Relaxed structures from a DFT study of these cases:
- a Ga dangling bond (backed by three N) with added H near the interface of Si3N4 on GaN(1-100)
- a Ga dangling bond (backed by three N) near the interface of Si3N4 on GaN(1-100)

They can include metastable forms and reference structures, such as a clean host or a free molecule. Learned potentials proposed many of the starting structures, and made any amorphous part.

A periodic cell (Ga80H19N150Si50, net moment 1 μB), relaxed in HSE06:
299
Lattice="12.7344 0 0 0 10.3688 0 -0.7444 -0.0573 24.4299" pbc="T T T"
Ga 7.786 2.593 0.449
Ga 4.685 2.42 0.451
Ga 10.94 2.438 0.525
N 4.56 4.469 0.526
N 1.428 9.608 0.617
Ga 1.466 2.527 0.659
N 10.827 4.457 0.748
N 1.294 4.576 0.696
N 7.692 4.608 0.698
N 10.845 9.691 0.69
Ga 1.28 7.686 0.91
Ga 4.554 7.75 0.929
Ga 10.836 7.726 0.928
N 4.735 9.69 0.854
Ga 7.714 7.711 0.962
N 7.769 9.65 0.978
N 9.338 1.949 1.539
Ga 12.541 10.335 1.517
N 3.095 1.931 1.597
N 12.543 1.92 1.553
N 6.255 1.99 1.576
Ga 2.955 5.135 1.572
Ga 3.031 10.34 1.636
Ga 9.355 0.01 1.733
Ga 6.104 5.127 1.683
Ga 9.279 5.137 1.737
Ga 12.441 5.144 1.688
Ga 6.221 0.053 1.791
N 2.915 7.086 1.751
N 6.103 7.063 1.836
N 12.415 7.103 1.845
N 9.283 7.076 1.876
Ga 12.522 2.54 3.433
Ga 3.023 2.559 3.444
Ga 9.338 2.555 3.44
N 2.973 4.513 3.436
N 12.527 9.72 3.42
Ga 6.183 2.571 3.451
N 6.129 4.51 3.508
N 9.305 4.496 3.545
N 12.49 4.493 3.507
N 2.978 9.7 3.471
N 9.356 9.714 3.55
Ga 2.94 7.737 3.567
Ga 6.13 7.75 3.618
Ga 9.312 7.751 3.645
Ga 12.477 7.761 3.616
N 6.168 9.713 3.584
N 1.4 1.932 4.367
N 4.595 1.931 4.404
N 7.762 1.933 4.409
N 10.935 1.926 4.386
Ga 1.372 5.145 4.387
Ga 4.536 5.153 4.428
Ga 1.377 10.347 4.38
Ga 4.554 10.348 4.439
Ga 10.962 10.346 4.421
Ga 10.91 5.14 4.458
Ga 7.717 5.153 4.461
N 1.353 7.102 4.476
N 4.524 7.106 4.492
N 7.713 7.104 4.527
N 10.903 7.096 4.531
Ga 7.763 10.353 4.469
Ga 1.388 2.552 6.239
N 1.381 4.525 6.236
N 1.376 9.697 6.226
Ga 10.93 2.55 6.252
Ga 4.58 2.567 6.256
Ga 7.751 2.566 6.267
N 4.554 4.52 6.27
N 7.724 4.514 6.291
N 10.911 4.502 6.294
Ga 1.364 7.738 6.3
Ga 4.544 7.75 6.317
Ga 7.722 7.747 6.342
Ga 10.905 7.737 6.342
N 4.55 9.703 6.266
N 7.753 9.703 6.284
N 10.948 9.693 6.259
Ga 6.15 -0.015 7.165
N -0.214 1.899 7.174
N 2.994 1.913 7.171
N 6.161 1.94 7.208
N 9.344 1.922 7.193
Ga -0.22 5.14 7.192
Ga 9.313 5.14 7.226
Ga 2.971 5.159 7.202
Ga 6.139 5.158 7.223
N 2.952 7.11 7.221
N 6.128 7.113 7.246
N 9.307 7.093 7.247
N 12.509 7.093 7.219
Ga -0.196 10.32 7.185
Ga 2.955 10.334 7.174
Ga 9.354 10.337 7.173
H 1.39 3.455 8.122
Ga -0.183 2.528 9.046
Ga 2.974 2.578 9.029
Ga 9.348 2.551 9.049
N -0.226 4.503 9.043
Ga -0.244 7.721 9.046
Ga 2.955 7.751 9.048
N -0.182 9.677 9.025
N 2.961 9.706 9.01
N 6.152 9.726 8.976
N 9.345 9.682 8.984
Ga 6.163 2.591 9.065
N 3.002 4.55 9.063
N 6.149 4.535 9.062
N 9.291 4.499 9.065
Ga 9.285 7.727 9.078
Ga 6.134 7.771 9.076
Ga 4.566 0.032 9.87
Ga 7.757 -0.017 9.873
N 10.888 7.052 9.944
Ga 10.937 10.289 9.91
N 1.42 1.888 10.016
N 7.762 1.946 9.996
N 10.951 1.876 9.969
N 4.552 1.993 10.006
Ga 1.379 5.138 9.97
Ga 10.897 5.1 9.96
Ga 4.591 5.182 10.026
Ga 7.71 5.155 10.045
N 1.352 7.095 9.951
N 4.538 7.132 9.988
N 7.695 7.106 10.04
Ga 1.398 10.31 9.997
N 7.759 9.684 11.639
N 4.614 9.781 11.643
N 10.948 9.588 11.691
Ga 1.46 2.518 11.847
Ga 10.976 2.457 11.828
N 10.899 4.399 11.759
N 1.406 4.465 11.789
Ga 10.833 7.646 11.768
Ga 1.297 7.732 11.759
Ga 4.487 7.826 11.788
Ga 7.799 2.595 11.86
Ga 4.566 2.669 11.872
N 7.659 4.548 11.908
N 4.613 4.617 11.888
Ga 7.653 7.762 11.898
N 1.434 9.686 11.861
Ga 6.226 0.045 12.545
N 6.174 1.966 12.646
N -0.301 6.96 12.637
Ga 9.36 10.146 12.622
Ga -0.236 4.96 12.712
N 2.857 7.098 12.706
N 9.383 1.737 12.79
N -0.097 1.851 12.759
Ga 9.331 4.958 12.794
Ga 2.946 5.164 12.766
N 9.27 6.942 12.768
Ga -0.228 10.245 12.752
Ga 3.138 10.333 12.769
N 6.003 7.371 12.937
N 3.036 1.927 12.986
Ga 6.122 5.3 13.047
H 6.166 2.143 13.65
N 3.847 9.161 14.137
H 11.967 9.871 14.142
Si 2.674 7.978 14.23
N 8.965 9.198 14.206
Si -0.297 7.42 14.304
N 9.3 3.882 14.374
N -0.31 4.046 14.355
N 3.172 4.348 14.417
Si 9.278 7.542 14.445
Si 5.459 8.552 14.354
N 6.374 9.968 14.37
Si 9.582 2.192 14.511
Si -0.106 2.385 14.464
N 1.061 8.447 14.615
Si 2.911 2.666 14.654
N 6.018 5 14.995
N 10.881 7.508 14.964
N 11.167 1.778 15.124
Si 7.88 10.041 15.185
N 1.4 2.15 15.4
N 0.287 6.29 15.429
H 11.172 0.859 15.547
Si 4.476 4.426 15.53
N 8.421 6.32 15.491
N 8.586 1.228 15.627
N 2.878 7.151 15.694
N 4.267 2.659 15.813
N 5.576 7.578 15.755
Si 9.178 4.683 15.858
Si -0.364 4.827 15.854
H 10.938 7.274 15.948
Si 6.759 6.308 16.034
Si 1.276 7.45 16.097
H 7.324 3.522 16.468
N 10.774 4.856 16.517
N 7.696 9.044 16.544
Si 4.198 7.12 16.695
H 6.723 8.789 16.676
N 2.221 0.114 16.906
N 8.253 3.558 16.883
N 4.265 5.377 16.989
Si 1.613 1.76 17.143
H 1.572 4.871 17.125
N 0.634 4.503 17.239
Si 8.65 1.881 17.294
Si 4.414 2.247 17.477
N 0.791 8.026 17.572
H 9.903 9.78 17.596
N 6.608 6.261 17.894
Si 1.033 9.725 17.864
N 12.039 9.949 17.948
N 4.774 0.608 18.035
Si 8.525 9.469 17.951
N 2.839 2.527 18.144
Si 10.862 5.34 18.127
N 3.841 8.104 18.08
Si 3.424 9.848 18.105
N 5.617 3.294 18.238
N 7.731 0.669 18.299
N 0.233 1.998 18.274
N 10.096 2.112 18.28
Si 5.372 5.094 18.252
N 10.905 7.034 18.312
Si 12.079 8.215 18.472
Si 11.496 1.049 18.711
Si 0.365 3.698 18.728
H 2.339 6.19 18.858
Si 6.204 0.281 19.024
N 9.333 5.132 18.976
N 8.456 8.075 18.961
N 11.57 4.216 19.242
N 2.087 9.849 19.243
Si 6.852 7.511 19.273
Si 9.957 3.517 19.41
Si 9.533 6.84 19.39
Si 3.421 7.002 19.41
N 6.037 9.01 19.4
N 4.769 5.86 19.709
Si 5.791 2.774 19.905
Si 2.752 2.892 19.863
N 1.563 4.175 19.918
H 7.505 4.353 19.893
N -0.149 8.37 20.08
H 5.343 8.938 20.137
N 11.047 0.461 20.364
N 6.014 1.179 20.508
N 4.309 3.274 20.5
Si 1.48 8.926 20.521
N 6.952 3.845 20.586
N 2.816 7.83 20.811
N 9.444 2.829 20.931
N 2.108 1.818 21.004
H 12.064 3.353 20.953
N 9.969 6.888 21.01
N 6.879 7.232 21.001
Si 4.778 4.803 21.11
H 10.677 6.181 21.22
Si 11.87 9.508 21.168
H 6.973 6.272 21.291
H 2.763 1.149 21.38
Si 1.747 4.98 21.468
Si 10.614 1.709 21.557
N -0.645 2.539 21.556
N 0.691 9.776 21.811
Si 8.018 3.235 21.877
N 3.348 5.221 21.876
Si 0.949 2.321 22.151
Si 5.884 1.013 22.297
N 1.159 6.386 22.362
Si 9.774 7.827 22.387
Si 6.935 8.268 22.442
H 11.563 3.908 22.473
Si 2.62 7.444 22.5
N 10.97 9.058 22.528
N 8.51 9.033 22.648
N 1.21 3.918 22.663
N 5.577 4.852 22.682
N 5.74 9.591 22.67
N 7.113 2.107 22.906
N 8.445 4.602 22.856
N 11.45 4.85 22.865
N 2.686 9.179 23.105
N 10.131 1.32 23.194
N 4.428 1.254 23.302
Si 0.328 5.195 23.429
Si 4.072 5.294 23.431
Si 9.829 10.02 23.384
Si 1.215 10.077 23.384
Si 6.992 5.334 23.521
Si 4.182 9.921 23.53
N 1.018 1.386 23.561
Si 9.948 5.158 23.579
N 6.891 7.03 23.645
N 9.884 6.82 23.732
N 3.743 6.925 23.68
H 0.005 6.813 24.084
H 6.965 9.848 24.423

A periodic cell (Ga80H19N150Si50, charge -1), relaxed in HSE06:
299
Lattice="12.7344 0 0 0 10.3688 0 -0.7444 -0.0573 24.4299" pbc="T T T"
Ga 7.786 2.594 0.449
Ga 4.682 2.421 0.456
Ga 10.943 2.44 0.534
N 4.56 4.471 0.522
N 1.427 9.609 0.615
Ga 1.466 2.528 0.668
N 10.827 4.459 0.745
N 1.293 4.578 0.695
N 7.692 4.61 0.694
N 10.845 9.693 0.689
Ga 1.279 7.688 0.915
Ga 10.835 7.728 0.93
Ga 4.553 7.751 0.93
N 4.735 9.692 0.851
Ga 7.714 7.713 0.962
N 7.769 9.651 0.973
N 9.335 1.949 1.531
Ga 12.542 10.338 1.528
N 3.095 1.933 1.6
N 12.544 1.922 1.556
N 6.257 1.989 1.568
Ga 2.955 5.134 1.578
Ga 3.031 10.343 1.644
Ga 9.354 0.011 1.734
Ga 6.105 5.128 1.686
Ga 9.279 5.138 1.74
Ga 12.441 5.144 1.694
N 2.916 7.087 1.748
Ga 6.223 0.052 1.792
N 6.104 7.064 1.833
N 12.414 7.105 1.844
N 9.282 7.076 1.873
Ga 6.185 2.568 3.448
Ga 9.337 2.554 3.438
N 2.974 4.511 3.429
N 12.528 9.721 3.421
Ga 12.533 2.537 3.455
Ga 3.012 2.554 3.463
N 6.13 4.508 3.504
N 9.304 4.494 3.542
N 12.488 4.491 3.502
N 2.977 9.701 3.472
N 9.354 9.71 3.545
Ga 2.939 7.738 3.57
Ga 6.129 7.746 3.621
Ga 9.312 7.747 3.648
Ga 12.479 7.763 3.62
N 6.171 9.709 3.578
Ga 1.378 -0.007 4.398
N 1.401 1.94 4.392
N 4.605 1.925 4.388
N 7.762 1.929 4.403
N 10.926 1.921 4.371
Ga 1.371 5.143 4.39
Ga 4.532 5.144 4.434
Ga 4.556 10.345 4.442
Ga 10.961 10.343 4.424
Ga 7.717 5.149 4.464
Ga 10.914 5.133 4.464
N 1.353 7.103 4.465
N 4.524 7.098 4.486
N 7.713 7.1 4.525
N 10.902 7.089 4.525
Ga 7.764 10.349 4.471
Ga 10.921 2.535 6.246
Ga 4.591 2.55 6.248
N 1.382 4.545 6.214
N 1.376 9.676 6.224
N 10.937 9.671 6.25
Ga 1.391 2.575 6.349
Ga 7.752 2.563 6.269
N 4.553 4.51 6.27
N 7.724 4.511 6.289
N 10.913 4.493 6.294
Ga 1.364 7.723 6.3
Ga 4.545 7.734 6.317
Ga 7.722 7.742 6.345
Ga 10.904 7.723 6.342
N 4.563 9.679 6.256
N 7.754 9.696 6.281
N 12.471 1.849 7.136
N 3.047 1.859 7.133
N 6.172 1.935 7.203
N 9.335 1.918 7.189
Ga -0.206 5.124 7.205
Ga 2.958 5.141 7.216
Ga 6.136 5.15 7.226
Ga 9.317 5.132 7.229
N 2.954 7.1 7.219
N 6.13 7.105 7.247
N 9.305 7.087 7.249
N 12.507 7.085 7.216
Ga -0.204 10.3 7.18
Ga 2.964 10.311 7.168
Ga 9.355 10.334 7.171
Ga 6.149 10.35 7.164
H 1.393 3.214 8.14
Ga 9.369 2.548 9.049
Ga -0.075 2.569 8.985
Ga 2.874 2.608 8.973
Ga -0.245 7.709 9.046
Ga 2.957 7.738 9.048
N -0.18 9.659 9.023
N 2.96 9.688 9.008
N 6.148 9.732 8.977
N 9.348 9.688 8.984
Ga 6.145 2.588 9.063
N -0.257 4.54 9.062
N 6.154 4.534 9.063
N 9.287 4.499 9.067
N 3.03 4.581 9.082
Ga 9.286 7.735 9.079
Ga 6.133 7.777 9.077
Ga 7.756 -0.01 9.868
Ga 4.548 0.052 9.862
N 10.984 1.891 9.948
Ga 10.953 10.309 9.899
N 4.523 2.006 9.982
N 7.764 1.951 9.99
Ga 1.379 5.123 9.952
Ga 10.891 5.107 9.963
Ga 4.595 5.186 10.026
Ga 7.711 5.154 10.039
N 1.352 7.089 9.954
N 4.547 7.139 9.993
N 7.694 7.109 10.039
N 10.878 7.061 9.951
Ga 1.399 10.29 10.007
N 1.429 1.835 10.086
N 7.758 9.688 11.637
N 4.61 9.789 11.64
N 10.948 9.598 11.687
Ga 10.987 2.457 11.802
Ga 7.798 2.598 11.848
Ga 4.557 2.665 11.842
N 10.894 4.402 11.766
N 1.405 4.458 11.79
Ga 1.297 7.719 11.757
Ga 10.834 7.656 11.765
Ga 4.486 7.833 11.784
Ga 1.461 2.505 11.862
N 4.618 4.616 11.893
N 7.659 4.553 11.909
Ga 7.652 7.766 11.892
N 1.432 9.665 11.879
Ga 6.222 0.052 12.537
N 6.17 1.971 12.633
N -0.305 6.959 12.643
Ga 9.36 10.154 12.613
Ga -0.235 4.956 12.705
N 2.859 7.093 12.711
N 9.385 1.744 12.787
N -0.103 1.848 12.777
Ga 9.331 4.961 12.791
Ga 2.946 5.157 12.759
N 9.268 6.947 12.771
Ga -0.229 10.244 12.751
Ga 3.133 10.332 12.767
N 6.003 7.375 12.939
N 3.043 1.925 13.003
Ga 6.119 5.298 13.04
H 6.155 2.155 13.635
N 3.847 9.161 14.14
H 11.959 9.862 14.14
Si 2.674 7.978 14.227
N 8.97 9.206 14.205
Si -0.299 7.424 14.305
Si 5.46 8.553 14.348
N 9.296 3.887 14.377
N -0.31 4.05 14.36
N 3.168 4.351 14.422
Si 9.278 7.549 14.442
N 6.374 9.972 14.367
Si 9.583 2.198 14.503
Si -0.111 2.389 14.467
N 1.062 8.448 14.623
Si 2.913 2.667 14.654
N 6.017 5.003 14.997
N 10.879 7.51 14.97
N 11.162 1.786 15.137
Si 7.879 10.047 15.178
N 1.399 2.157 15.407
N 0.281 6.297 15.439
H 11.165 0.858 15.539
Si 4.474 4.43 15.529
N 8.421 6.326 15.496
N 8.583 1.235 15.624
N 2.878 7.153 15.697
N 4.268 2.664 15.819
N 5.579 7.583 15.757
Si 9.176 4.688 15.858
Si -0.366 4.83 15.854
H 10.934 7.265 15.949
Si 6.757 6.309 16.03
Si 1.276 7.454 16.098
H 7.324 3.528 16.473
N 10.772 4.858 16.52
N 7.697 9.052 16.541
Si 4.199 7.125 16.694
H 6.726 8.786 16.668
N 2.223 0.118 16.91
N 8.253 3.563 16.889
N 4.265 5.383 16.991
Si 1.613 1.765 17.142
H 1.569 4.875 17.126
N 0.632 4.507 17.243
Si 8.652 1.886 17.288
Si 4.414 2.253 17.478
N 0.796 8.031 17.577
H 9.905 9.786 17.594
N 6.608 6.266 17.898
Si 8.526 9.474 17.946
Si 1.035 9.729 17.866
N 12.041 9.952 17.95
N 4.775 0.613 18.036
N 2.839 2.53 18.148
Si 10.864 5.343 18.128
N 3.843 8.109 18.082
Si 3.426 9.853 18.106
N 5.616 3.299 18.241
N 7.734 0.674 18.299
N 0.234 2.001 18.278
N 10.096 2.115 18.281
Si 5.371 5.1 18.253
N 10.909 7.036 18.316
Si 12.082 8.217 18.473
Si 11.497 1.052 18.712
Si 0.365 3.701 18.73
H 2.337 6.197 18.857
Si 6.206 0.286 19.022
N 9.335 5.136 18.978
N 8.46 8.081 18.958
N 11.57 4.219 19.245
N 2.089 9.855 19.247
Si 6.856 7.516 19.269
Si 9.957 3.519 19.41
Si 9.535 6.844 19.39
Si 3.42 7.007 19.41
N 6.042 9.015 19.398
N 4.764 5.861 19.71
Si 5.792 2.778 19.906
Si 2.752 2.896 19.866
N 1.563 4.179 19.919
H 7.507 4.355 19.891
N -0.147 8.374 20.081
H 5.35 8.942 20.137
N 11.046 0.462 20.364
N 6.014 1.182 20.506
N 4.31 3.275 20.502
Si 1.482 8.932 20.524
N 6.956 3.846 20.584
N 2.817 7.833 20.811
N 9.445 2.831 20.931
N 2.111 1.825 21.011
H 12.063 3.357 20.957
N 9.969 6.892 21.01
N 6.88 7.237 20.998
Si 4.774 4.806 21.112
H 10.672 6.181 21.223
Si 11.87 9.511 21.169
H 6.965 6.276 21.289
H 2.777 1.173 21.4
Si 1.744 4.985 21.47
Si 10.615 1.711 21.557
N -0.644 2.539 21.553
N 0.69 9.781 21.813
Si 8.019 3.237 21.876
N 3.346 5.219 21.879
Si 0.948 2.327 22.156
Si 5.883 1.015 22.296
N 1.16 6.393 22.363
Si 9.774 7.83 22.388
Si 6.935 8.272 22.441
H 11.563 3.916 22.471
Si 2.62 7.45 22.502
N 10.97 9.06 22.527
N 8.51 9.036 22.645
N 1.203 3.925 22.662
N 5.577 4.858 22.679
N 5.74 9.594 22.666
N 7.112 2.11 22.902
N 8.445 4.606 22.853
N 11.448 4.859 22.859
N 2.686 9.184 23.102
N 10.132 1.322 23.192
N 4.426 1.257 23.298
Si 0.325 5.204 23.434
Si 4.072 5.297 23.432
Si 9.831 10.022 23.387
Si 1.214 10.082 23.388
Si 6.992 5.336 23.521
Si 4.182 9.924 23.53
N 1.018 1.391 23.563
Si 9.948 5.16 23.58
N 6.891 7.033 23.642
N 9.882 6.823 23.732
N 3.746 6.93 23.677
H 0.001 6.805 24.09
H 6.967 9.851 24.419
